First-principles data

With DFT-PBEsol, we obtain for InTaN2O (C2/m) (at p = 3 GPa) (remark: doubtful) an electron band mass of 0.37 m_e.
With DFT-r2SCAN, we obtain for Sn2GeC2 (Imm2) a ρ_calc of 5.750 g/cc, an average distance from each atom to its closest neighbor of 2.043 Å, a cell length a of 2.977 Å, a b lattice parameter of 3.353 Å, a lattice parameter c of 38.66 Å and a ⟨d⟩ from the C site to its 4 NNs of 1.988 Å.
With DFT-PBEsol, we obtain for kieserite-type MgH2SeO5 (C2/c) a mean atomic volume of 10.7 Å³ per atom.
With DFT-PBEsol, we obtain for HfZrN2 (P-6m2) ((0001) in-plane biaxial strain of -3%, no out-of-plane cell relaxation) an average distance from each atom to its closest neighbor of 2.213 Å, a shortest Zr nearest-neighbour distance of 2.233 Å and a longest Zr–neighbour distance in the first coordination sphere of 2.233 Å.
Calculations on Mg4NAsCl2 (I-4m2) with r²SCAN+D3(BJ) yield an electron band mass of 0.25 m_e.
With DFT-r2SCAN, we obtain for HfSnO4 (P-4m2) an enthalpy of formation of -2.80 eV per atom.
Calculations on 2H-CuScO2 (P6_3/mmc) with DFT-PBEsol yield a lowest zone-center optical phonon frequency (negative if imaginary) of 51.95 cm-1.
With DFT-PBE, we obtain for Mn8Fe5Ni3 (P4/mmm) a net spin moment of 1.86 μB per atom.
Calculations on NaTlF4 (R-3m) with PET-MAD-S 1.6 (machine-learned potential) yield a Voigt–Reuss–Hill shear modulus of 24.32 GPa, a polycrystalline Young's modulus (Hill) of 64.82 GPa, a C11 of 111.1 GPa, a C12 of 61.10 GPa, a C13 of 44.89 GPa and a C33 of 75.45 GPa.
With DFT-r2SCAN, we obtain for a sheet of W2SSe3 (-0.8% uniaxial strain in its plane, at right angles to a shortest lattice vector) a cell length a of 3.288 Å, a b lattice parameter of 5.635 Å, an average distance from each atom to its closest neighbor of 2.468 Å, a thickness d from the bottommost to the topmost atom of 3.386 Å, a shortest Se nearest-neighbour distance of 2.524 Å and a longest Se–neighbour distance in the first coordination sphere of 2.538 Å.
Calculations on SnSiC2 (P-4m2) (biaxial ε_∥ = +1.5%, (110) plane) with DFT-PBEsol yield a lowest zone-center optical phonon frequency (negative if imaginary) of 227.8 cm-1.
With DFT-r2SCAN, we obtain for a sheet of Ge2PBr an IP of 5.55 eV.
With DFT-r2SCAN, we obtain for an atomically thin sheet of BiSbSe3 (remark: doubtful) an IP of 5.92 eV.
Calculations on MnFe2Pt4Ni5 (P4mm) (uniaxial [001] strain of -3%) with PET-OMat-S (machine-learned potential) yield a mean atomic volume of 12.7 Å³ per atom.
With SCAN, we obtain for spinel Sn3N4 (Fd-3m) (remark: doubtful: it includes the strain energy of another functional's geometry) an enthalpy of formation of 0.14 eV per atom.
Calculations on Ga2InBi3 (P-3m1) with PBE+SOC yield a calculated energy band gap of 0.00 eV.
Calculations on Mg2PBr (R3m) (biaxial ε_∥ = -2%, (11-20) plane) with GW (G0W0 from PBE) yield a calculated minimum vertical band gap of 1.245 eV.
With PW91, we obtain for Sn2Ge3Se2Te3 (Cm) (biaxial ε_∥ = +3%, (001) plane) a calculated energy band gap of 0.00 eV.
With PBE+D3, we obtain for Au (Fm-3m) a density of states within about 0.2 eV of the Fermi energy of 0.284 states/eV per atom, an average Fermi velocity of 13.35 10⁵ m/s, a Voigt–Reuss–Hill shear modulus of 19.78 GPa, a polycrystalline Young's modulus (Hill) of 56.97 GPa, a polycrystalline Poisson's ratio ν (Hill average) of 0.440 and a longitudinal wave speed c_L in a polycrystal of 3.118 km/s. Measurements on it find a shear modulus of 28 GPa (hard), a Young's modulus of 78 GPa (293 K), a Poisson's ratio of 0.41 (polycrystalline average) and a longitudinal speed of sound of 3240 m/s (293 K, hard-drawn).
With rSCAN, we obtain for an atomically thin sheet of VSnS2Se2 a density of states within about 0.2 eV of the Fermi energy of 0.419 states/eV per atom and a spin polarization near the Fermi level of 65.85 %.
With DFT-PBEsol, we obtain for RuAl2 (I4/mmm) a cell length a of 3.121 Å, a lattice parameter c of 8.426 Å, a ρ_calc of 6.272 g/cc and an average distance from each atom to its closest neighbor of 2.582 Å. Experiment gives RuAl2 (Fddd) a density of 6.206 g/cm³ (X-ray).
With rigid-ion Morse (force field), we obtain for cubic BaTiO3 (biaxial ε_∥ = +0.8%, (110) plane) an elastic strain energy of 1.746 meV/atom and a mean in-plane stress σ_∥ (positive = tensile) of 2.695 GPa.
Calculations on low cristobalite (SiO2) (under uniaxial strain of +2% in the [110] direction, other dimensions fixed) with DFT-PBE yield an average distance from each atom to its closest neighbor of 1.625 Å, a shortest O nearest-neighbour distance of 1.625 Å and a longest O–neighbour distance in the first coordination sphere of 1.625 Å.
With PET-MAD-S 1.6 (machine-learned potential), we obtain for TaNbSe8 (P422) a Voigt–Reuss–Hill shear modulus of 35.82 GPa, a polycrystalline Young's modulus (Hill) of 84.45 GPa, a C11 of 116.5 GPa, a C12 of 12.33 GPa, a C13 of 6.14 GPa and a C33 of 112.4 GPa.
With DFT-r2SCAN, we obtain for a sheet of Hf2S3Se an EA of 5.12 eV.
With EAM (force field), we obtain for Ni3Cu4 (I4/mmm) (at p = 8 GPa) a mean atomic volume of 11.0 Å³ per atom.
With DFT-PBEsol, we obtain for SnSi5 (P3m1) (biaxial ε_∥ = +2.4%, (0001) plane) (remark: doubtful: the gap is so narrow that the bands may be crossed or inverted) a calculated minimum vertical band gap of 0.186 eV.
Calculations on MoReTe4 (P-6m2) with DFT-PBE yield a max. atomic spin moment m_s of 0.462 Bohr magnetons.
With DFT-PBE, we obtain for L12 Pt3Ag (Pm-3m) a polycrystalline Poisson's ratio ν (Hill average) of 0.365, a longitudinal wave speed c_L in a polycrystal of 3.899 km/s, a S-wave velocity of the polycrystalline material of 1.799 km/s and a θ_D^el of 239.4 K.
With PET-OMat-S (machine-learned potential), we obtain for In5Al2P5Sb2 (R3m) a lowest zone-center optical phonon frequency (negative if imaginary) of 25.70 cm-1.
Calculations on Mo4Se3Te5 (P3m1) with r²SCAN+rVV10 (remark: doubtful: it includes the strain energy of another functional's geometry) yield an enthalpy of formation of -0.44 eV per atom.
With MS2, we obtain for ZrHfCN (P4/mmm) a mean atomic volume of 12.1 Å³ per atom.